DFT results

ordered CsNa$_{0.5}$Li$_{0.5}$Te$_{0.5}$Se$_{0.5}$ (I2$_1$2$_1$2$_1$) by r2SCAN+D3(BJ) (remark: doubtful: it includes the strain energy of another functional's geometry) → E$_{mix}$ (ref. Cs$_2$NaLiTe$_2$ and Cs$_2$NaLiSe$_2$, both P$\bar{4}$m2) 12.18 meV atom⁻¹